Calculated properties

Cu2MgO4 (space group No. 141), neutral Mg vacancy (V_Mg), 28 atoms per supercell; r2SCAN+D3(BJ); total magnetization of the cell: 2 μB; largest on-site spin moment: 0.327 μB